DFT results

According to r2SCAN+rVV10, the reaction La-O + HCl → La-Cl + H-O of one molecule with one La-O bond in amorphous LaAlO3 (at one 2.67 Å bond picked as typical, with the attacked La bonded to 7 O, and the leaving O to 1 Al and 3 La at angles of 100°, 102° and 103° to the bond, before the molecule comes) (remark: a learned potential made the glass) has a Bader effective charge of the La being attacked of 2.15 e and a Bader charge of the leaving oxygen of -1.54 e.